Simulation summary

Task: estimate the r²SCAN result for an Al atom dissolved interstitially in amorphous GeSe (net charge +3, mean of per-cell minimum-energy sites) (remark: this method missed its lab check; a learned potential made the glass).
Answer: distance from Al to its nearest atom 2.36 Å

Q: What does r²SCAN give for aluminum on the gallium sublattice at the As-core 90° Shockley partial dislocation in GaAs in F-43m (Burgers vector 1/6⟨112⟩, line along ⟨110⟩, glide plane (111), core structure: glide set, with the double-period reconstruction, one defect per 16.0 Å of line)?
A: The distance from Al to its nearest atom (in the bulk, charge 0) is 2.45 Å, the Löwdin charge of Al (in the bulk, charge 0) is 0.36 e and the relaxation volume (in the bulk, charge 0) is 0.3 Å³.